Calculated properties

Sc3InO6 (space group Cm, no. 8) / r2SCAN / electron band mass 0.70 m₀
Zn2Cd3MgS6 (space group P31m, no. 157) / r2SCAN+D4 / electron band mass 0.20 m₀
ordered Cd0.8Zn0.2Se0.2Te0.8 (space group I-4m2, no. 119) / PBEsol / electron band mass 0.06 m₀
Hf2MgO5 (space group Cmcm, no. 63) / r2SCAN (remark: doubtful) / electron band mass 0.51 m₀
ZrSnS4 (space group C2/c), sheet, 1 layer / TM / electron band mass 0.55 m₀
CaSrGeS4 (space group Fdd2, no. 43) / LDA / electron band mass 0.64 m₀
Cu3Na3P2Se8 (space group P1, no. 1) / r2SCAN / electron band mass 0.24 m₀
MnZrSrBaO6 (space group F-43m, no. 216) / LDA+U (remark: not the ground state; doubtful) / electron band mass 0.45 m₀
AlAuTi (space group F-43m, no. 216) / WC / electron band mass 0.59 m₀
SnPS3 (space group R-3, no. 148), atomically thin sheet, thickness 1 layer / LDA / electron band mass 0.81 m₀
ordered Mg0.4Zn0.6S0.8Se0.2 (space group I-4m2, no. 119) / r2SCAN / electron band mass 0.22 m₀
silicon diselenide (space group P-4m2, no. 115), atomically thin sheet, 2-layer / r2SCAN+D3(BJ) / electron band mass 0.24 m₀
Sr2Ba2N2FBr (space group P2/m, no. 10) / r2SCAN (remark: doubtful) / electron band mass 0.61 m₀
ordered PbS0.25Se0.75 (space group P21/m, no. 11) / r2SCAN+rVV10 (remark: doubtful) / electron band mass 0.15 m₀
Zn3BeTeS3 (space group R3m, no. 160) / PBEsol / electron band mass 0.24 m₀
WSe3O12 (space group R-3, no. 148) / r2SCAN / electron band mass 0.53 m₀
PbAg2Br4 (space group C2/m, no. 12) / HISS / electron band mass 0.49 m₀
ordered Bi2Te2Se0.5S0.5 (space group P2/m, no. 10) / LDA (remark: doubtful: the gap is so narrow that the bands may be inverted) / electron band mass 0.07 m₀
Pb2SrCs2Se4 (space group C2/m, no. 12) / PBEsol / electron band mass 0.34 m₀
CoSeBr (space group C2/m), sheet, 3 layers / rVV10 (remark: doubtful) / electron band mass 0.41 m₀
RaSrCdSb2 (space group Cmc21) / HISS / electron band mass 0.27 m₀
SnGeSiO6 (space group P312, no. 149) / r2SCAN-L / electron band mass 0.28 m₀
ReLaK2N4 (space group I-4, no. 82) / r2SCAN+SOC / electron band mass 0.92 m₀
ordered K2.5Rb0.5AuBr2 (space group C2, no. 5) / r2SCAN (remark: doubtful) / electron band mass 0.84 m₀
Mg3Al2SiO8 (space group Cm) / r2SCAN / electron band mass 0.38 m₀
copper germanate (space group C2/m, no. 12) / rVV10 (remark: not the ground state) / electron band mass 1.66 m₀
GaAuTe2 (space group I-42d, no. 122) / HSE06 (remark: doubtful: the gap is so narrow that the bands may be inverted) / electron band mass 0.03 m₀
ordered Al0.5Ga0.5SI (space group Pc, no. 7) / LDA / electron band mass 0.35 m₀
WMo2Se4Te2 (space group Cm) / rev-vdW-DF2 (remark: doubtful) / electron band mass 0.59 m₀
Sc4N2Se3 (space group C2/m, no. 12) / r2SCAN+SOC / electron band mass 0.81 m₀
SnAt2 (space group P63mc, no. 186), atomically thin sheet, thickness 1 layer / HSE06 / electron band mass 0.19 m₀
AcZn2VN4 (space group I-42m) / r2SCAN / electron band mass 0.94 m₀